Calculated properties

Mg14CdZnO16 [P4/mmm] by Boltzmann equation in r²SCAN → r2SCAN Boltzmann-transport lattice thermal conductivity anisotropy (highest/lowest direction) at room temperature 1.03, r2SCAN phonon thermal conductivity κ_ph in the direction of poorest heat conduction at room temperature 15.6 W m⁻¹ K⁻¹, mean relative spectral width of the phonon modes at room temperature from Boltzmann transport theory at the r²SCAN level 1.27 %, average κ_L at room temperature (BTE, r2SCAN) 15.76 W m⁻¹ K⁻¹
Sc2IrO6 [P42/mnm] by Boltzmann equation in r²SCAN (remark: without scattering by spins) → r2SCAN Boltzmann-transport lattice thermal conductivity anisotropy (highest/lowest direction) at room temperature 1.06, worst-direction phonon thermal conductivity k_ph at room temperature (Boltzmann transport, r2SCAN) 13.27 W m⁻¹ K⁻¹, Tr(κ_L)/3 (r2SCAN, T = 300 K) 13.55 W m⁻¹ K⁻¹